zinc-blende Si0.5Ge0.5 (F-43m, cubic), F interstitial neighboring a missing Ge atom, an ordered alloy, net spin 2 μB at charge -1 and 1 μB at charge -2; hybrid DFT (HSE06) (remark: the spin is unsure; from an extrapolated curve; such barriers missed their lab check, and real ones can be far lower); ΔE_b for hole capture, q = -2 (classical, from potential energy curves along the configuration coordinate) 1.33 eV
HCN adsorbed on Al-terminated Al3Ta(110); r2SCAN+rVV10//rev-vdW-DF2 (remark: the same calculation in rev-vdW-DF2 missed its lab check); E_ad (negative = bound) -1.38 eV; E_f [CH4(g)/NH3(g)/H2(g) reference] 2.21 eV
IrF6* + AlH2* → IrF5* + AlH2F* on Ir(111); r2SCAN+rVV10//rev-vdW-DF2 (remark: the same calculation in rev-vdW-DF2 missed its lab check; a bond is so stretched that an adsorbate may be little more than its pieces; a lower path, on which other bonds change too, may exist); activation energy E_a (reference: reactants adsorbed separately) 0.12 eV
homogeneous gas reaction in which Rh(CH2CHCH2)(CO) oxidatively adds CH3CH2I to afford Rh(CH2CHCH2)(C2H5)I(CO); PW6B95-D3(BJ)//ωB97X-D3(BJ) (remark: the same calculation in ωB97M-V missed its lab check on transition metals' reaction enthalpies); enthalpy of reaction at 298 K -130.6 kJ mol⁻¹
rutile-structured TiO2 with Ti-site co-substitution of 2 Al and 2 Sb per 8-f.u. supercell, lowest arrangement found, stress-free, space group Cmmm, the ideal rutile cell's axes a ≤ b, single domain at 0 K and fixed strain; DFT-LDA (remark: the same calculation in r2SCAN+rVV10 missed its lab check; undoped rutile TiO2 comes out much too soft); lowest principal static dielectric constant 17.8; intermediate principal value of the static permittivity tensor 27.7; largest principal component of the total (electronic + ionic) static dielectric tensor 69.9
the reaction SiH3SiH* → SiH3* + SiH* on Si-terminated C49-TiSi2(021) (axes a < c < b); optB88-vdW//rev-vdW-DF2 (remark: not checked against measurements); reaction energy E_rxn, non-interacting separate adsorbates -0.69 eV
gas-phase dissociative ionization e⁻ + GaMe3(OH2) → GaMe3 + H2O⁺ + 2 e⁻; B2GP-PLYP-D3(BJ)//ωB97X-D3(BJ) (remark: not checked against measurements); thermodynamic energy threshold E_thr at 0 K 12.86 eV
amorphous SiO2 of ordinary density, built by bond switching, reaction Si-O + H2O → Si-OH + H-O of one molecule with one Si-O bond, at one 1.62 Å bond picked for a low transition state, with the attacked Si bonded to 4 O, and the leaving O to 2 Si at an angle of 122° to the bond, in the product; r2SCAN+rVV10 (remark: the glass is a bond-switching model; the attacked bond doesn't fully break); distance of the departing oxygen atom from the attacked silicon atom 1.85 Å; Si(attacked)–O(molecule) distance 1.68 Å; d(O_molecule–H_transferred) 2.07 Å; r(leaving O···transferred H) 0.99 Å
bare RuAl(110), C atom (in C2H6N; bonded to 3 H and N) of reacted Sn(NMe2)4 (split into C6H18N3Sn (on Al and Ru) and C2H6N (on Al and Ru)), coverage 1.00 per nm²; PBEsol ΔSCF on r2SCAN+rVV10 geometries (remark: its lab check passed, but had no case like this; other products may be lower); BE(C 1s) relative to the Fermi edge with single-line experimental calibration 285.09 eV
hydroxylated monoclinic ZrO2(-111), with 4.5 bridging OH per nm², tricarbonyl(trimethylenemethane)ruthenium adsorbed on a full inhibitor layer of butylphosphonic acid (bound by BuPO3H2 + OH* → PC4H10O3* + H2O; 4.5 per nm²), less one molecule per cell,, 1.33 nm² cell; rev-vdW-DF2//r2SCAN+rVV10 (remark: not checked against measurements; the reference layer relaxed to a lower form); adsorption energy for molecular (undissociated) adsorption, negative if favorable -0.46 eV
gas-phase reaction Li(NMe2) → LiH + MeN=CH2; PBE0-D3(BJ); absolute value of the TS imaginary frequency 209 1/cm; C···H separation in the TS structure for the bond undergoing scission 2.523 Å; Li···N separation in the TS structure for the bond undergoing scission 1.974 Å; TS Li-H bond distance (bond being made) 1.642 Å
selenium substituting for molybdenum in a free-standing 2H Janus MoSSe single layer; r2SCAN+rVV10 (remark: such values missed their lab check); (-/2-) charge transition level above the VBM 2.28 eV; (-/2-) charge transition level below the CBM -0.61 eV; (-1/-2) charge transition level relative to the vacuum level -3.60 eV
free pair of neutral yttrium and tantalum atoms, lowest electronic state found, spin-unrestricted; scalar-relativistic r2SCAN; expectation value of S² at a separation of 1.4 Å 1.01; expectation value of S² at a separation of 1.5 Å 1.01; expectation value of S² at a separation of 1.6 Å 1.01; expectation value of S² at a separation of 1.8 Å 1.01; expectation value of S² at a separation of 2 Å 2.05; expectation value of S² at a separation of 2.2 Å 2.07
gas-phase reaction ZrH4 + H2S → ZrH3(SH) + H2; ωB97M-V//PBE0-D3(BJ) (remark: not checked against measurements; the reactants first form a complex; the barrier from the reactants' complex may be much higher); single-step enthalpy barrier at 298 K from separated reactants -24.0 kJ mol⁻¹; one-step Gibbs free energy barrier at 298 K and 1 bar relative to the separated reactants 9 kJ mol⁻¹; one-step Gibbs free energy barrier at 500 K and 1 bar relative to the separated reactants 32 kJ mol⁻¹; one-step Gibbs free energy barrier at 700 K and 1 bar relative to the separated reactants 55 kJ mol⁻¹
H-terminated Si(110) (one H per surface Si atom), etch step (*Si)(*SiH)SiF2 + H2O2(g) → (*Si)SiF2(OH) + *SiH(OH) (H2O2 breaking the Si-Si chain bond; once the site has reacted with 1 HF), 1.25 nm² cell; r2SCAN+rVV10; ΔZPE_rxn (separated reactants → product) 0.10 eV
HfO2, polar orthorhombic phase (Pca21), (111) film at +1% biaxial strain; DFT (PBEsol) (remark: not checked against measurements); ε_r^S (static, mean) 23.3; film k value (static, out-of-plane, fixed strain) 22.4; tr(ε_∞)/3 5.13; static relative permittivity ε_r along the long axis a at constant strain 20.6; ε_22^S (static) 25.9; low-frequency dielectric constant along [001], the polar axis, at constant strain 23.3
the third intermediate in the aqueous cleavage of the Si-N bond of SiF2-NH in the ring SiF2NH(SiH2NH)2 (a cluster model of silicon nitride) by HF, 3 further explicit waters, etchant at 1 mol/L, associative path; at this point: adduct; ωB97M-V/SMD//B3LYP-D4; WBI of the Si–N bond to the leaving group 0.44; IAO atomic charge at the Si centre 1.89 e; net atomic charge of the leaving N from IAO population analysis -0.94 e; Wiberg index of the Si–O bond just formed 0.41
bare rutile TiO2(110), reaction Ti(hfac)* + Hhfac(g) → Ti(hfac)2* + H* (on O) at a top Ti atom (originally bonded to 5 O), 1.15 nm² cell; ωB97M-V//r2SCAN+rVV10 (remark: not checked against measurements; a state may be metastable; sensitive to the slab's thickness); reaction energy of ligand uptake -0.81 eV
the reaction Mo(CH2CHCH2)4(g) + 6 O2(g) → Mo(s) + 12 CO(g) + 10 H2(g); ωB97M(2) with measured sublimation enthalpies (remark: the same calculation in ωB97M-V missed its lab check); ΔH(298 K) of reaction -16.18 eV
the gas-phase dissociative electron attachment e⁻ + NbCl4(NCO) → NbCl3(NCO) + Cl⁻; B2GP-PLYP-D3(BJ)//ωB97X-D3(BJ) (remark: not checked against measurements); thermodynamic energy threshold E_thr at 0 K -0.37 eV
B3-type Ga0.75Sc0.25N with Al at 25% cation-site occupancy, stress-free, one quasi-random Ga24Sc12Al12N48 cell; DFT (r2SCAN) (remark: not checked against measurements); energy above the wurtzite phase 58.6 meV per formula unit
the third intermediate in the aqueous cleavage of the Si-Si bond of SiH(OSiH3)2-SiH3 (a cluster model of silicon's native oxide) by F⁻, 3 further explicit waters, etchant at 1 mol/L, associative path; at this point: with the bond broken and a new group on the center; B3LYP-D4/C-PCM; Si–Si(leaving group) distance 4.411 Å; d(Si–F) of the new bond 1.682 Å; angle of the new bond relative to the bond to the leaving group 137 degrees
gaseous CoBr3, name: cobalt tribromide; ωB97M-V//ωB97X-D3(BJ); weight of Br-centered 4p orbitals in the vertical-ionization hole orbital 100 %; r_rms of the orbital vacated on vertical ionisation 2.5 Å
CHC(C)C* → CCC* + CH* on Ru(10-15); optB88-vdW//rev-vdW-DF2 (remark: not checked against measurements); reaction energy E_rxn, non-interacting separate adsorbates -0.82 eV
clean Si-Co-Si trilayer-terminated CoSi2(111), S atom (bonded to 2 C, and to Co of the surface) of intact adsorbed thiophene, coverage 0.91 per nm²; r2SCAN ΔSCF on r2SCAN+rVV10 geometries (remark: its lab check passed, but had no case like this); BE(S 2p3/2) relative to the Fermi edge with single-line experimental calibration 163.45 eV
c-Si (Fd-3m) at a substitutional As doping level of 9.2×10²⁰ cm⁻³ (atomic fraction 1.85%), periodic array of neutral dopants, at the undoped r2SCAN lattice, no spin-orbit coupling; LAK on r2SCAN geometries (remark: the same calculation in HSE06 missed its lab check); theoretical band gap change of the undoped host at the same electron concentration in a jellium background -0.005 eV; optical effective mass of the undoped host with the same number of electrons added in a jellium background 0.379 m0; unscreened ħω_p (undoped host, same electron count, jellium background) 1.83 eV
a-InGaZnO4, O atom (bonded to 2 Ga and 1 Zn; 3.70 Å from the defect) at an O vacancy holding one H (charge +1; as H on metal; the missing O was bonded to 2 Ga and 2 Zn; nearest metals Zn at 1.7 Å, Ga at 1.7 Å, Ga at 2.3 Å, Zn at 2.6 Å and Zn at 3.6 Å); LAK on r2SCAN geometries (remark: such values missed their lab check; a learned potential made the glass); ¹⁷O quadrupole coupling C_Q (eQV_zz/h) 4.45 MHz
a Si dangling bond (backed by three C) with added H near the interface of SiO2 on 4H-SiC(11-20), 0.8 Å into the 4H-SiC from interface 2; DFT (r2SCAN) (remark: one site in one model; shallow levels aren't counted; a lower structure may be missing); lowest-energy charge state throughout the 4H-SiC gap 0.00 e
free pair of neutral molybdenum and iodine atoms, lowest electronic state found, head-on collision, by centre-of-mass energy; scalar-relativistic PBE0 (remark: not checked against measurements); distance of closest approach at 1000 eV 0.710 Å; distance of closest approach at 3000 eV 0.509 Å
non-crystalline In–Ga–Zn oxide with [In]:[Ga]:[Zn] = 4:1:1, O atom (bonded to 3 In; 2.25 Å from the defect) at interstitial H (charge -1; as H on metal; nearest metals Zn at 1.6 Å, In at 1.8 Å, In at 3.0 Å, Ga at 3.2 Å and In at 3.2 Å); LAK on r2SCAN geometries (remark: such values missed their lab check; a learned potential made the glass; usually not the lowest form at this charge); ¹⁷O quadrupole coupling C_Q (eQV_zz/h) 3.19 MHz
the gas-phase dissociation AlCl2(NMe2)⁻ → AlCl(NMe2)⁻ + Cl; ωB97M-V//ωB97X-D3(BJ) (remark: not checked against measurements); D(0 K) 3.93 eV
gas-phase reaction cyclo[CH2CH2CH2CH2CHCH] → chd + H2, chd: 1,3-cyclohexadiene; ωB97M(2)//PBE0-D3(BJ) (remark: the same calculation in ωB97M-V missed its lab check on main-group barriers); activation enthalpy of an individual reaction step at 298 K 261.7 kJ mol⁻¹